MgHfN2 (space group R-3m, no. 166), bands: hse06, direction: fastest, kelvin: 300, field: 300, length: 50; ensemble Monte Carlo (on r2SCAN's valleys corrected by HSE06); mean electron velocity over the first 50 nm of travel (E = 300 kV/cm): 1.76 10⁷ cm/s; electron mobility parallel to the electric field (Monte Carlo): 320 cm²/Vs